Calculated properties

barium calcium silicide (Ba₅CaSi₁₂) in Cm, close pair by PET-OMat-S (machine-learned potential) (remark: doubtful: the result may have an error that comes from the set-up or the analysis) => interaction energy of the pair (negative for attraction) -0.081 eV
platinum palladium boride (Pt₂PdB) in Cmcm, (110) face, 9.7 Å film by mBEEF => calculated band gap 0.0 eV
HgPF₆Br in P1, two-dimensional crystal, 2 layers by LDA (remark: doubtful: the gap is so narrow that the bands may be crossed or inverted) => calculated band gap 0.1 eV
LiCu2TaSe4 in P-42m by LMBJ (remark: doubtful) => hole mass (harmonic mean over directions) 0.855 m_e
Ti-Cd-Cu compound Ti₈Cd₃Cu in C2/m by PET-MAD-S 1.6 (machine-learned potential) (remark: doubtful: the cell and its end members may not have kept one structure) => energy of mixing from Ti2Cu and Ti2Cd in the I4/mmm structure 47.44 meV/atom
tungsten molybdenum rhenium sulfide (WMo₃ReS₁₀) in Cm, two-dimensional crystal, 1 layer by rev-vdW-DF2 => work function 4.1 eV
hafnium palladium silicide (Hf₃Pd₄Si₄) in Immm, Ge-on-Si substitution (Ge(Si)) (next to 6 Hf, 2 Pd and 1 Si), 12.5% Ge by r2SCAN => lattice constant a 3.969 Å, lattice constant b 6.764 Å, lattice constant c 13.08 Å, mean distance from the doped site to its 9 nearest neighbours 2.753 Å, change in volume per atom 0.657 %
Ir-Co-Ru compound Ir₄Co₂Ru₃ in Immm by HSE06 (remark: doubtful: it includes the strain energy of another functional's geometry) => energy of mixing from Ir4Co5 and Ir4Ru5 in the I4/mmm structure 211.9 meV/atom
ordered ReS₁.₅Se₀.₅ in P-1, two-dimensional crystal, 1 layer by MACE-MPA-0+D3(BJ) (machine-learned potential) => formation energy -0.5 eV/atom
barium silver arsenide (BaAg₄As₂) in P4₂/mnm, (001) face, 4.3 Å film by PBEsol => surface energy 0.7 J/m2
Ca3Cu4Si2 in C2/m by PBEsol => lowest optical phonon at the zone centre (negative if imaginary) 75.37 cm⁻¹
CaInClBr2 in Cmcm by PET-OMAD-S (machine-learned potential) => lowest optical phonon at the zone centre (negative if imaginary) 32.49 cm⁻¹
platinum monoboride in P-3m1, (11-20) face, 9.2 Å film by r²SCAN+SOC => calculated band gap 0.0 eV
Sc5Bi3SbTe in Cm by MACE-MPA-0 (machine-learned potential) => formation energy -0.8 eV/atom
strontium titanium oxide (Sr₂Ti₃O₈) in C2/m, Sc-on-Ti substitution (Sc(Ti)) (site 2 of 2), 1 in 6 by r2SCAN => lattice constant a 11.80 Å, lattice constant b 6.204 Å, lattice constant c 5.161 Å, mean distance from the doped site to its 6 nearest neighbours 2.109 Å, change in volume per atom 2.320 %
MnRh6Al5 in Cmmm by PBEsol => density of states within about 0.4 eV of the Fermi level 0.257 states/eV per atom, spin polarisation near the Fermi level 15.85 %, shear modulus (Hill average) 111.9 GPa, Young's modulus (Hill average) 285.2 GPa, largest spin moment on one atom 3.662 μB, Poisson's ratio (Hill average) 0.275
antimony telluride, two-dimensional crystal by PBEsol => ionization potential 5.0 eV
GaAl5N6 in P3m1, neutral Al vacancy (site 1 of 5), 48-atom cell, from the pure elements by PBEsol (remark: doubtful) => formation energy 9.2 eV
La-Ag-Zn compound LaAg₉Zn₃ in P-1, Cd-on-Ag substitution (Cd(Ag)) (10-fold site), 1 in 18 by HSE06 => substitution energy -0.1 eV
Ru-Pt compound RuPt in P4/mmm by r²SCAN-L => density of states within about 0.2 eV of the Fermi level 1.465 states/eV per atom, mean Fermi velocity 4.467 10⁵ m/s
gold tin antimonide (AuSn₃Sb₂) in I4/mmm, neutral Au vacancy (V(Au)), 30-atom cell by r2SCAN => mean outward shift of the defect site's first shell of neighbours -0.055 Å, largest shift of a host atom 0.888 Å
Ta4Ga2N in Pbam, neutral Ta vacancy (15-fold site), 28-atom cell, from the pure elements by r²SCAN+SOC (remark: doubtful: it includes the strain energy of another functional's geometry) => formation energy 2.6 eV
Pt₃Hf₂Se₅Te₅ in Cm, As-on-Se substitution (As(Se)) (site 1 of 5), 1 in 10 by HSE06+D3(BJ) (remark: doubtful: it includes the strain energy of another functional's geometry) => substitution energy 0.2 eV
In₄PAsSb₂ in P3m1, (11-20) face, 4.4 Å film by PBEsol => electron affinity 3.6 eV